Calculated properties

crystal	system	functional	remark	result
amorphous Al2O3 with 7.2 OH per nm²	reaction O-H* + WF6 → O-WF5* + HF, 1.11 nm² cell, gas at 10 Pa	transition-state theory on r2SCAN+rVV10	this method missed its lab check on sticking probabilities; a higher saddle may lie on the way; includes a surface proton's move; one patch of a glass that a learned potential made; other bonds change too; the slab has a lower form	log10 of the net rate per site in s⁻¹ at 150 °C, ignoring competing reactions -1.3; log10 of the net rate per site in s⁻¹ at 250 °C, ignoring competing reactions 2.1; log10 of the net rate per site in s⁻¹ at 350 °C, ignoring competing reactions 3.7; log10 of the net rate per site in s⁻¹ at 450 °C, ignoring competing reactions 3.6
methylated amorphous SiO2 (a model of SiOCH), with 2.8 Si-CH3 and 1.4 OH per nm²	reaction [C4H9O3P]H* + Ru(EtCp)2 → [C4H9O3P]Ru(EtCp)* + EtCpH (Ru(EtCp)2 = bis(ethylcyclopentadienyl)ruthenium) at a full inhibitor layer of butylphosphonic acid (bound by BuPO3H2 + OH* → PC4H10O3* + H2O; 0.7 per nm²), 1.45 nm² cell, gas at 10 Pa	transition-state theory on ωB97M-V//r2SCAN+rVV10	not checked against measurements; one patch of a glass that a learned potential made; the slab may have a lower form; with estimated vibrations	log10 of the net rate per site in s⁻¹ at 150 °C, ignoring competing reactions -19.0; log10 of the net rate per site in s⁻¹ at 250 °C, ignoring competing reactions -15.6; log10 of the net rate per site in s⁻¹ at 350 °C, ignoring competing reactions -13.2
Ru(0001) (clean surface)	reaction [C6H6N]* + Ru(cymene)(chd) → [C6H6N]Ru(cymene)* + chd (Ru(cymene)(chd) = (1,3-cyclohexadiene)(p-cymene)ruthenium) at a full inhibitor layer of aniline (bound by aniline → C6H6N* + ½ H2; 1.9 per nm²), supercell area 1.57 nm², p$_{gas}$ = 10 Pa	transition-state theory on optB88-vdW//r2SCAN+rVV10	not checked against measurements; a spectator ligand has slipped on or left its metal; from a constrained structure, not a true saddle; with estimated vibrations	log10 of the net rate per site in s⁻¹ at 150 °C, ignoring competing reactions -12.7; log10 of the net rate per site in s⁻¹ at 250 °C, ignoring competing reactions -10.7; log10 of the net rate per site in s⁻¹ at 350 °C, ignoring competing reactions -9.4
amorphous Si$_{3}$N$_{4}$ with surface densities of 4.3 NH$_{2}$ and 4.3 NH per nm²	reaction N-H* + HfCl4 → N-HfCl3* + HCl at a full inhibitor layer of benzotriazole (bound by benzotriazole + NH2* → C6H4N3* + NH3; 3.4 per nm²), supercell area 1.16 nm², p$_{gas}$ = 10 Pa	transition-state theory on r2SCAN+rVV10	not checked against measurements; from a constrained structure, not a true saddle; its edge-sharing tetrahedra may be unusually reactive; one patch of a glass that a learned potential made; the slab has a lower form; with estimated vibrations	log10 of the net rate per site in s⁻¹ at 150 °C, ignoring competing reactions -17.0; log10 of the net rate per site in s⁻¹ at 250 °C, ignoring competing reactions -14.1; log10 of the net rate per site in s⁻¹ at 350 °C, ignoring competing reactions -12.2
Si(110), with one H on each top Si atom	reaction Si-H* + SiMe3(NMe2) → Si-SiMe3* + HNMe2 (SiMe3(NMe2) = (dimethylamino)trimethylsilane), 1.25 nm² cell, gas at 10 Pa	transition-state theory on rev-vdW-DF2//r2SCAN+rVV10	this method missed its lab check on sticking probabilities; a higher saddle may lie on the way; the saddle covers only part of the step	log10 of the net rate per site in s⁻¹ at 150 °C, ignoring competing reactions -18.9; log10 of the net rate per site in s⁻¹ at 250 °C, ignoring competing reactions -15.8; log10 of the net rate per site in s⁻¹ at 350 °C, ignoring competing reactions -13.7; log10 of the net rate per site in s⁻¹ at 450 °C, ignoring competing reactions -12.1
TiN (100), bare	reaction Ru(EtCp)2 → C14H17Ru* + H* (by C-H scission, on the surface's metal atoms; Ru(EtCp)2 = bis(ethylcyclopentadienyl)ruthenium) at a full inhibitor layer of 1,3-dimethylimidazol-2-ylidene (bound by IMe → C5H7N2* + ½ H2; 3.4 per nm²), supercell area 1.78 nm², p$_{gas}$ = 10 Pa	transition-state theory on optB88-vdW//r2SCAN+rVV10	not checked against measurements; assumes that the H is carried off; its electronic state is in doubt; other bonds change too; with estimated vibrations	log10 of the net rate per site in s⁻¹ at 150 °C, ignoring competing reactions -13.3; log10 of the net rate per site in s⁻¹ at 250 °C, ignoring competing reactions -11.0; log10 of the net rate per site in s⁻¹ at 350 °C, ignoring competing reactions -9.3
amorphous HfO$_{2}$ surface bearing 6.7 OH groups per nm²	reaction O-H* + HfCl4 → O-HfCl3* + HCl at a full inhibitor layer of butylamine (bound by BuNH2 + OH* → C4H10N* + H2O; 4.2 per nm²), less one molecule per cell,, supercell area 1.19 nm², p$_{gas}$ = 10 Pa	transition-state theory on r2SCAN+rVV10	not checked against measurements; an unconfirmed saddle; one patch of a glass that a learned potential made; the separated products may be too high; with estimated vibrations	log10 of the net rate per site in s⁻¹ at 150 °C, ignoring competing reactions 0.3; log10 of the net rate per site in s⁻¹ at 250 °C, ignoring competing reactions 2.7; log10 of the net rate per site in s⁻¹ at 350 °C, ignoring competing reactions 3.9
W(110) (clean surface)	reaction [C2H3O2]* + Hf(MeCp)2Me(OMe) → Me* + [C2H3O2]Hf(MeCp)2(OMe)* (Hf(MeCp)2Me(OMe) = methoxo(methyl)bis(methylcyclopentadienyl)hafnium) at a full inhibitor layer of acetic acid (bound by AcOH → C2H3O2* + ½ H2; 7.4 per nm²), supercell area 1.48 nm², p$_{gas}$ = 10 Pa	transition-state theory on r2SCAN+rVV10	not checked against measurements; from a constrained structure, not a true saddle; the final products' energy is unknown; with estimated vibrations	log10 of the net rate per site in s⁻¹ at 150 °C, ignoring competing reactions -83.1; log10 of the net rate per site in s⁻¹ at 250 °C, ignoring competing reactions -68.2; log10 of the net rate per site in s⁻¹ at 350 °C, ignoring competing reactions -58.1
Cu(111) (clean surface)	reaction Mo(NtBu)2(NMe2)2 → Mo(NtBu)2(NMe2)* + NMe2* (Mo(NtBu)2(NMe2)2 = bis(tert-butylimido)bis(dimethylamido)molybdenum), supercell area 1.48 nm², p$_{gas}$ = 10 Pa	transition-state theory on rev-vdW-DF2//r2SCAN+rVV10	this method missed its lab check on sticking probabilities; the product can fall back, so it assumes a further step that takes 1 s	log10 of the net rate per site in s⁻¹ at 150 °C, ignoring competing reactions 0.2; log10 of the net rate per site in s⁻¹ at 250 °C, ignoring competing reactions -2.0; log10 of the net rate per site in s⁻¹ at 350 °C, ignoring competing reactions -4.3; log10 of the net rate per site in s⁻¹ at 450 °C, ignoring competing reactions -6.0
a-Si$_{2}$N$_{2}$O with NH$_{2}$, OH and NH surface densities of 1.7, 3.4 and 3.4 nm⁻²	reaction O-H* + SiH3Cl → O-SiH3* + HCl, supercell area 1.18 nm², p$_{gas}$ = 10 Pa	transition-state theory on HSE06-D3(BJ)//r2SCAN+rVV10	r2SCAN+rVV10 missed its lab check on sticking probabilities; its edge-sharing tetrahedra may be unusually reactive; one patch of a glass that a learned potential made; the slab has a lower form; with estimated vibrations	log10 of the net rate per site in s⁻¹ at 150 °C, ignoring competing reactions -2.2; log10 of the net rate per site in s⁻¹ at 250 °C, ignoring competing reactions -1.7; log10 of the net rate per site in s⁻¹ at 350 °C, ignoring competing reactions -1.4; log10 of the net rate per site in s⁻¹ at 450 °C, ignoring competing reactions -1.1
Mo(110) (clean surface)	reaction MoO2Cl2 → MoO2Cl* + Cl* at a full inhibitor layer of acetic acid (bound by AcOH → C2H3O* + O* + ½ H2; 3.9 per nm²), less one molecule per cell,, supercell area 1.54 nm², p$_{gas}$ = 10 Pa	transition-state theory on rev-vdW-DF2//r2SCAN+rVV10	not checked against measurements; the product can fall back, so it assumes a further step that takes 1 s; with estimated vibrations	log10 of the net rate per site in s⁻¹ at 250 °C, ignoring competing reactions 4.2; log10 of the net rate per site in s⁻¹ at 400 °C, ignoring competing reactions 3.9; log10 of the net rate per site in s⁻¹ at 550 °C, ignoring competing reactions 2.6
amorphous RuO$_{2}$ film on Ru(0001) bearing 3.8 OH/nm² (model of the native oxide on Ru)	reaction O-H* + RuO4 → O-RuO3(OH)*, supercell area 1.57 nm², p$_{gas}$ = 10 Pa	transition-state theory on r2SCAN+rVV10	this method missed its lab check on sticking probabilities; a structure isn't fully relaxed; includes a rearrangement of the surface; its electronic state is in doubt; one patch of a glass that a learned potential made; other bonds change too; the product can fall back, so it assumes a further step that takes 1 s	log10 of the net rate per site in s⁻¹ at 150 °C, ignoring competing reactions 4.3; log10 of the net rate per site in s⁻¹ at 250 °C, ignoring competing reactions 4.1; log10 of the net rate per site in s⁻¹ at 350 °C, ignoring competing reactions 3.7; log10 of the net rate per site in s⁻¹ at 450 °C, ignoring competing reactions 3.2